DFT results

antifluorite K<sub>2</sub>Se (1 1 1), 17.2 Å thick film / PET-OMat-S (machine-learned potential) / specific surface energy: 0.16 J/m2
Zn2SeTe (space group R3m), (11-20) surface, 4.2 Å film / PW91 (remark: doubtful: it includes the strain energy of another functional's geometry) / specific surface energy: 0.19 J/m2
rutile-type SiO<sub>2</sub> (0 0 1), 5.3 Å thick film / BKS (force field) / specific surface energy: 2.86 J/m2; vs experiment: SiO2 (phase not stated): mean surface energy 0.307 J/m² (silica)
Zr<sub>3</sub>CN<sub>2</sub> (10-10) (space group P-3m1, No. 164), 11.3 Å thick film / PET-OMAD-S (machine-learned potential) / specific surface energy: 3.03 J/m2
TaWN<sub>2</sub> (11-20) (space group P3m1, No. 156), 4.5 Å thick film / PBEsol / specific surface energy: 1.59 J/m2
ZnSiN2 (space group R-3m), (11-20) surface, 7.1 Å film / RPBE (remark: doubtful: it includes the strain energy of another functional's geometry) / specific surface energy: 2.06 J/m2
Al5P3As2 (space group R3m), (11-20) surface, 5.9 Å film / PBEsol / specific surface energy: 0.96 J/m2
GaAl2P3 (space group P3m1), (11-20) surface, 7.7 Å film / PBE / specific surface energy: 0.83 J/m2